| crystal | space group | functional | remark | mean electron mass [m_e] |
|---|---|---|---|---|
| Sn4Se7S | R3m, No. 160 | DFT (PBE) | doubtful: the gap is so narrow that the bands may be inverted | 0.32 |